Simulation summary

Compound & Symmetry & Theory & Intensity reflection coefficient at 450 nm [%] & Intensity reflection coefficient at 550 nm [%] & Intensity reflection coefficient at 633 nm [%] & Intensity reflection coefficient at 650 nm [%] \\
\hline
IrLa$_2$Si$_3$ & P6/mmm, no. 191 & r²SCAN & 44 & 51 & 49 & 49 \\
TaMoIr2 & I4/mmm & r²SCAN & 58 & 58 & 55 & 54 \\
Au$_2$Cu$_3$Si & Cm, no. 8 & r²SCAN & 58 & 63 & 69 & 70 \\
ZnNi$_6$B$_2$ & Immm, no. 71 & r²SCAN & 56 & 61 & 61 & 62 \\
MgVRhIr & F-43m & r²SCAN & 56 & 54 & 55 & 56 \\
AuPd$_3$Zr$_2$ & P4mm, no. 99 & r²SCAN & 44 & 42 & 36 & 35 \\
Rh$_2$YGe & I4/mmm, no. 139 & r²SCAN & 47 & 51 & 53 & 53 \\
La$_{10}$Si$_8$O$_3$ & P6/mmm, no. 191 & r²SCAN & 43 & 44 & 48 & 48 \\
Sc$_4$CSb$_2$N & P$\bar{3}$m1, no. 164 & r²SCAN & 45 & 50 & 60 & 61 \\
ZnNi$_6$Zr$_2$ & C2/m, no. 12 & r²SCAN & 55 & 55 & 61 & 62 \\
Ag6ZnSn & P-1 & r²SCAN & 70 & 74 & 77 & 78 \\
Os$_2$LuSi$_2$ & I4/mmm, no. 139 & r²SCAN & 35 & 36 & 41 & 45 \\
BiSnAu$_2$Ba & I$\bar{4}$m2, no. 119 & r2SCAN+rVV10 & 42 & 50 & 64 & 65 \\
Sn$_2$Al$_3$CuSc$_3$ & P$\bar{6}$2m, no. 189 & r²SCAN & 48 & 51 & 56 & 57 \\
Co$_2$CaSi$_3$ & Cmcm, no. 63 & r²SCAN & 43 & 47 & 50 & 51 \\
In$_3$Pd$_2$Mg$_4$ & C2/m, no. 12 & r²SCAN & 65 & 65 & 68 & 68 \\
Ca3Ta3VN8 & R-3m & r²SCAN & 31 & 28 & 25 & 25 \\
GaRhCoTi & F$\bar{4}$3m, no. 216 & r²SCAN & 52 & 51 & 47 & 46 \\
AuCuO$_2$ & I4$_1$22, no. 98 & r²SCAN & 27 & 22 & 14 & 13 \\
Al$_2$InGe$_2$ & P$\bar{3}$m1, no. 164 & r²SCAN & 62 & 63 & 60 & 58 \\
YMgIr4 & F-43m & r²SCAN & 78 & 67 & 70 & 69 \\
GaIrCaSr & R3m, no. 160 & r2SCAN+rVV10 & 52 & 49 & 39 & 41 \\
Zn$_2$Au$_8$Si & Immm, no. 71 & r²SCAN & 58 & 67 & 75 & 76 \\
Sc$_2$GeP & Cmcm, no. 63 & r²SCAN & 43 & 44 & 42 & 42 \\